Simulation summary

r2SCAN molecular dynamics run on Cl-modified Cu(110) (5.6 Cl nm⁻² added to the bare surface), recoil ejection of Cl from the surface, single trajectory, topmost Cl bonded to 2 Cu atoms of the slab and given 4.052 eV of kinetic energy along the outward normal, 0.72 nm² supercell, T = 0 K finished: Cl rise (t = 13.05 fs) = 0.59 Å, Cl rise (t = 24.71 fs) = 1.03 Å, Cl rise (t = 42.17 fs) = 1.56 Å, Cl rise (t = 64.97 fs) = 2.08 Å, Cl rise (t = 87.19 fs) = 2.51 Å
r2SCAN run on carbon interfacial diffusion at the coincidence-lattice interface of Mo(110) against Ti-terminated TiN(111), commensurate 14:13 interface supercell, rotated 0.8°, TiN strained 0.2%/-2.7% (remark: this method missed its lab check; an idealized interface) finished: activation energy for migration of interstitial C along [-111] = 2.40 eV, activation energy for migration of interstitial C along [1-12] = 2.40 eV
PBEsol ΔSCF on r2SCAN+rVV10 geometries run on AlN(10-10) slab with each top Al terminated by a single OH and each top N by a single H, Cl atom (bonded to Al; accepting an H bond from O; one of 3 alike) of intact adsorbed AlCl3, at a coverage of 1.08/nm² (remark: not checked against measurements; the surface is metastable, as it has a lower form; a bond of the surface opens) finished: chemical shift ΔE_b of the chlorine 2p3/2 binding energy relative to chlorine bonded to aluminum in AlCl3 vapour = -2.86 eV
r2SCAN run on a-In–Ga–Zn–O with cation ratio In:Ga:Zn = 2:1:3, Zn atom (bonded to 4 O; 3.13 Å from the defect) at an O vacancy holding one H (charge -1; as H on metal; the missing O was bonded to 1 In and 3 Zn; nearest metals In at 1.6 Å, Zn at 2.0 Å, Zn at 2.0 Å, Zn at 2.2 Å and Zn at 3.1 Å) (remark: not checked against measurements; a learned potential made the glass; it may ionize in a larger cell; metals trap two of the electrons, and in HSE06 such forms are almost never as stable as charge +1; without the cell's charged background, about 0.2 eV higher per unit of positive charge; with the core hole its sign may differ) finished: initial-state Zn 1s core-level binding energy shift relative to the Zn average in the defect-free film = -0.10 eV, initial-state contribution to the Zn 1s binding energy shift, referenced to the same atom with no defect present = 0.22 eV
PBE0-D3(BJ)/SMD//B3LYP-D4 run on aqueous oxidation of the Si-Sb bond of SiH2(OH)-SbH2 (a cluster model of antimony-doped silicon) by H2O2 with HCl, 3 extra explicit H2O, preassociated etchant at 1 mol/L, multistep oxidation (remark: this method missed its lab check) finished: Gibbs energy of activation at 25 °C taken as the largest increase from the reactants or any preceding minimum = 78.9 kJ mol⁻¹, log10 of the per-bond transition state theory rate in s⁻¹ at 25 °C with 1 M preformed etchant complex = -1.0
rev-vdW-DF2 run on CH2NC on the Al/Ru-terminated (110) surface of RuAl finished: d_min(C–Ru), adsorbate C to surface Ru = 1.98 Å, d_min(C–Al), adsorbate C to surface Al = 2.54 Å, longest carbon-nitrogen bond length in the adsorbate = 1.31 Å, longest carbon-hydrogen bond length in the adsorbate = 1.10 Å
PBEsol on r2SCAN geometries run on RuTi in Pm-3m, Cr on Ti's site, rich limits set by the pure elements or spontaneous vacancies, ignoring other compounds (remark: not checked against measurements) finished: Cr impurity formation energy in the Ru-rich limit, referenced to bulk Cr = 0.63 eV, Cr impurity formation energy in the Ti-rich limit, referenced to bulk Cr = 2.14 eV
r2SCAN+rVV10 run on wurtzite AlN co-doped with Ca (16.7% of cation sites) and Zr (16.7% of cation sites), film orientation (0001), biaxial strain +2%, one Al32Ca8Zr8N48 SQS, switching path: uniform, via layered hexagonal (remark: not checked against measurements) finished: transition-state energy for polarization switching, relative to the initial polar state = 198.6 meV per formula unit, energy offset of the reversed-polarization state from the starting state, without dopant migration = -17.6 meV per formula unit, P_sp (half the switching charge along c) = 99.6 μC/cm2
HSE06 ΔSCF on r2SCAN+rVV10 geometries run on hydroxylated anatase TiO2(001), with 4.7 terminal OH per nm², surface Ti atom (bonded to 4 O, and to O of the adsorbate; 1.5 Å below the adsorbate-free surface's top heavy atom) beside the adsorbed product of the step OH* + MeOH → OMe* + H2O, coverage 0.78 per nm² (remark: the real surface's full reconstruction is left out; its calibration, in a metal, may not carry over; the product may have lower forms; less sure for a transition metal in a compound) finished: Ti 2p3/2 binding energy (referenced to the vacuum level of the adsorbate-free surface, calibrated to one measured line) = 463.41 eV
PBE0-D3(BJ)/SMD//B3LYP-D4 with 12 explicit outer waters run on aqueous complexation [Fe(C3H2O4)2(H2O)2]⁻ + C3H2O4²⁻ = [Fe(C3H2O4)3]³⁻ + 2 H2O, ligand, in any protonation state: malonate (remark: the same calculation in ωB97M-V/SMD missed its lab check; the method's mean absolute error on like measurements is 3.3 log units) finished: log10 of the complex formation constant at 25 °C = 1.0
HSE06 on r2SCAN geometries run on Tl-substituted 3C-SiC (F-43m) at a doping level of 1.5×10²¹ atoms/cm³ (3.12% of C lattice positions), periodic dopants in the neutral charge state, lattice vectors of the r2SCAN-relaxed undoped host, spin-orbit effects omitted (remark: not checked against measurements) finished: theoretical mean energy of the second-lowest majority-spin Tl p level in the gap (above the valence band edge) = 1.89 eV, theoretical bottom of the second-lowest majority-spin Tl p level in the gap (above the valence band edge) = 1.89 eV, theoretical top of the second-lowest majority-spin Tl p level in the gap (above the valence band edge) = 1.89 eV, filling of the second-lowest majority-spin Tl p level in the gap = 100 %, share on Tl of the second-lowest majority-spin Tl p level in the gap = 30 %
r2SCAN+rVV10 run on chlorinated monoclinic HfO2(-111) surface at a Cl coverage of 9.2 nm⁻², reaction Hf(NH2)3* + Cl* → Hf vacancy + HfCl(NH2)3(g) at a top Hf atom (originally bonded to 4 O and 3 Cl), surface unit cell of 1.31 nm² (remark: not checked against measurements; includes the strain of a crowded layer; may include a rearrangement of the surface) finished: desorption energy (E_des) of the etch product = 3.94 eV